formula	symmetry	case	functional	remark	solution energy (against bulk Mn and bulk Hf) [eV]
hafnium diboride	#191	Mn replacing Hf (Mn_Hf)	DFT (r2SCAN)	not checked against measurements; may not be converged with the cell's size	2.91